Simulation summary

Q: What does PBEsol give for ordered Mg₀.₈Zn₀.₂O [I4/m, tetragonal] (under biaxial strain of -2% in the (001) plane)?
A: The effective mass of electrons is 0.33 mₑ.

Task: estimate the LDA result for Mg3Al [P63/mmc] (remark: doubtful).
Answer: density of states within about 0.2 eV of the Fermi energy 0.465 states/eV per atom

Task: estimate the PBEsol result for L12 Fe3Pt [Pm-3m] (-2.4% biaxial strain in the (001) plane).
Answer: density of states within about 0.2 eV of the Fermi energy 1.147 states/eV per atom, avg. Fermi velocity v_F 3.080 10⁵ m/s, spin polarization P close to the Fermi level -41.89 %, largest atomic spin magnetic moment 2.593 μ_B, E(ε) − E(0) 6.845 meV/atom and mean in-plane stress σ_∥ (positive = tensile) -4.124 GPa
Measurements on unstrained Fe3Pt (Cu3Au type, Pm-3m) find an ordered moment of 2.7 μB (for Fe, 4.2 K, atomically ordered).

Task: estimate the r2SCAN result for tungsten hemicarbide (W₂C) [P3̄1m, trigonal].
Answer: cell volume per atom 12.5 Å^3/atom

Q: What does revPBE give for ZrAl5C6 [C2/m] (+4.5% shear strain between [010] and [001])?
A: The density of states within about 0.4 eV of the Fermi energy is 0.518 states/eV per atom.

Q: What does PBEsol give for GaAl₂N₂As [P3m1, trigonal] (remark: doubtful)?
A: The density of states within about 0.2 eV of the Fermi energy is 0.177 states/eV per atom.

Task: estimate the PBE result for the vanadium chromium aluminum oxide VCr₂AlO₆ [R3, rhombohedral] (biaxially strained by +2% in the (0001) plane, cell otherwise fixed) (remark: not the ground state).
Answer: mean distance to the closest neighbouring atom 1.972 Å, shortest Cr–neighbor distance in the first coordination shell 2.007 Å and distance from chromium to the furthest atom in its first coordination sphere 2.067 Å

Q: What does rev-vdW-DF2 give for NiSnS3 [R3m]?
A: The cell parameter a is 3.573 Å, the lattice constant c is 25.06 Å, the D_calc is 4.919 g/cm³, the mean distance to the closest neighbouring atom is 2.429 Å, the shortest S–neighbor distance in the first coordination shell is 2.333 Å and the distance from sulfur to the furthest atom in its first coordination sphere is 2.560 Å.

Task: estimate the r2SCAN result for a two-dimensional crystal of lead monoselenide (PbSe).
Answer: E_vac − E_CBM 2.94 eV

Q: What does GW (G0W0 from PBE) give for the indium scandium aluminum oxide In₂ScAlO₆ [P6̄m2, hexagonal]?
A: The theoretical lowest direct bandgap is 3.997 eV.

Q: What does HSE06 give for Sr2SnTiO6 [P4/mmm]?
A: The theoretical VBM–CBM gap is 3.36 eV.

Task: estimate the r²SCAN+D3(BJ) result for PbZnNCl [P3m1, trigonal].
Answer: effective mass of electrons 0.34 mₑ